First-principles data

[DFT-HSE06] karrooite (magnesium dititanate): calculated band gap = 4.48 eV; vs observed: band gap = 3.4 eV (pseudobrookite)
[HSE12] ordered Cd0.6Hg0.4Se in No. 119, +2% uniaxial strain along [100]: calculated band gap = 0.95 eV